| Crystal | Space group | Theory | Result |
|---|---|---|---|
| strontium metaphosphate | #2 | r²SCAN with spin–orbit coupling | VB spin splitting 0.00 meV; valence-band linear Rashba/Dresselhaus spin-splitting coefficient 0.00 eV Å; conduction-band spin splitting 0.00 meV; spin-splitting coefficient α for conduction electrons 0.00 eV Å |
| C₆H₇NO₃S | #29 | r²SCAN with spin–orbit coupling | VB spin splitting 2 meV; conduction-band spin splitting 0.00 meV |
| Hf₃Lu₄O₁₂ | #2 | r²SCAN with spin–orbit coupling | VB spin splitting 0.00 meV; valence-band linear Rashba/Dresselhaus spin-splitting coefficient 0.00 eV Å; conduction-band spin splitting 0.00 meV; spin-splitting coefficient α for conduction electrons 0.00 eV Å |
| ThCdRb₂S₄ | #10 | r²SCAN with spin–orbit coupling | VB spin splitting 0.00 meV; valence-band linear Rashba/Dresselhaus spin-splitting coefficient 0.00 eV Å; conduction-band spin splitting 0.00 meV; spin-splitting coefficient α for conduction electrons 0.00 eV Å |
| Ag₅SbS₄ | #36 | r²SCAN with spin–orbit coupling | VB spin splitting 40 meV; valence-band linear Rashba/Dresselhaus spin-splitting coefficient 0.37 eV Å; conduction-band spin splitting 0.00 meV; spin-splitting coefficient α for conduction electrons 0.06 eV Å |
| YTlCs₂Br₆ | #14 | r²SCAN with spin–orbit coupling | VB spin splitting 0.00 meV; valence-band linear Rashba/Dresselhaus spin-splitting coefficient 0.00 eV Å; conduction-band spin splitting 0.00 meV; spin-splitting coefficient α for conduction electrons 0.00 eV Å |
| ordered SiSe₁.₅S₀.₅ | #8 | r²SCAN with spin–orbit coupling | VB spin splitting 16 meV; conduction-band spin splitting 0.00 meV |
| In₂LaRbBr₆ | #146 | r²SCAN with spin–orbit coupling | VB spin splitting 15 meV; valence-band linear Rashba/Dresselhaus spin-splitting coefficient 0.10 eV Å; conduction-band spin splitting 25 meV |
| yttrium selenide fluoride | #129 | r²SCAN with spin–orbit coupling | VB spin splitting 0.00 meV; valence-band linear Rashba/Dresselhaus spin-splitting coefficient 0.00 eV Å; conduction-band spin splitting 0.00 meV; spin-splitting coefficient α for conduction electrons 0.00 eV Å |
| PaMg₂Rb₃Se₆ | #12 | r²SCAN with spin–orbit coupling | VB spin splitting 0.00 meV; valence-band linear Rashba/Dresselhaus spin-splitting coefficient 0.00 eV Å; conduction-band spin splitting 0.00 meV; spin-splitting coefficient α for conduction electrons 0.00 eV Å |
| SnPtSe₄ | #12 | r²SCAN with spin–orbit coupling | VB spin splitting 0.00 meV; valence-band linear Rashba/Dresselhaus spin-splitting coefficient 0.00 eV Å; conduction-band spin splitting 0.00 meV; spin-splitting coefficient α for conduction electrons 0.00 eV Å |
| SrZr4(PO4)6 | R-3 | r²SCAN with spin–orbit coupling | VB spin splitting 0.00 meV; valence-band linear Rashba/Dresselhaus spin-splitting coefficient 0.00 eV Å; conduction-band spin splitting 0.00 meV; spin-splitting coefficient α for conduction electrons 0.00 eV Å |
| SnRb₂Sb₂Se₆ | #147 | r²SCAN with spin–orbit coupling | VB spin splitting 0.00 meV; valence-band linear Rashba/Dresselhaus spin-splitting coefficient 0.00 eV Å; conduction-band spin splitting 0.00 meV; spin-splitting coefficient α for conduction electrons 0.00 eV Å |
| CsNaPbF6 | P312 | r²SCAN with spin–orbit coupling | VB spin splitting 43 meV; conduction-band spin splitting 0.00 meV |
| TaInPdO₆ | #102 | r²SCAN with spin–orbit coupling | VB spin splitting 0.00 meV; valence-band linear Rashba/Dresselhaus spin-splitting coefficient 0.06 eV Å; conduction-band spin splitting 0.00 meV; spin-splitting coefficient α for conduction electrons 0.06 eV Å |
| Cs₃PO₃S | #11 | r²SCAN with spin–orbit coupling | VB spin splitting 0.00 meV; valence-band linear Rashba/Dresselhaus spin-splitting coefficient 0.00 eV Å; conduction-band spin splitting 0.00 meV; spin-splitting coefficient α for conduction electrons 0.00 eV Å |
| KFrSe₅ | #8 | r²SCAN with spin–orbit coupling | VB spin splitting 1 meV; valence-band linear Rashba/Dresselhaus spin-splitting coefficient 0.09 eV Å; conduction-band spin splitting 4 meV; spin-splitting coefficient α for conduction electrons 0.10 eV Å |
| Rb₄PoO₄ | #2 | r²SCAN with spin–orbit coupling | VB spin splitting 0.00 meV; valence-band linear Rashba/Dresselhaus spin-splitting coefficient 0.00 eV Å; conduction-band spin splitting 0.00 meV; spin-splitting coefficient α for conduction electrons 0.00 eV Å |
| Ag3BiF6 | P21/c | r²SCAN with spin–orbit coupling | VB spin splitting 0.00 meV; valence-band linear Rashba/Dresselhaus spin-splitting coefficient 0.00 eV Å; conduction-band spin splitting 0.00 meV; spin-splitting coefficient α for conduction electrons 0.00 eV Å |
| InMgIO₆ | #163 | r²SCAN with spin–orbit coupling | VB spin splitting 0.00 meV; valence-band linear Rashba/Dresselhaus spin-splitting coefficient 0.00 eV Å; conduction-band spin splitting 0.00 meV; spin-splitting coefficient α for conduction electrons 0.00 eV Å |
| K₄Br₂ClF | #74 | r²SCAN with spin–orbit coupling | VB spin splitting 0.00 meV; valence-band linear Rashba/Dresselhaus spin-splitting coefficient 0.00 eV Å; conduction-band spin splitting 0.00 meV; spin-splitting coefficient α for conduction electrons 0.00 eV Å |
| tricesium arsenide | #185 | r²SCAN with spin–orbit coupling | VB spin splitting 0.00 meV; conduction-band spin splitting 0.00 meV |
| HfMgNa₂O₄ | #10 | r²SCAN with spin–orbit coupling | VB spin splitting 0.00 meV; valence-band linear Rashba/Dresselhaus spin-splitting coefficient 0.00 eV Å; conduction-band spin splitting 0.00 meV; spin-splitting coefficient α for conduction electrons 0.00 eV Å |
| TlK₃F₄ | #139 | r²SCAN with spin–orbit coupling | VB spin splitting 0.00 meV; valence-band linear Rashba/Dresselhaus spin-splitting coefficient 0.00 eV Å; conduction-band spin splitting 0.00 meV; spin-splitting coefficient α for conduction electrons 0.00 eV Å |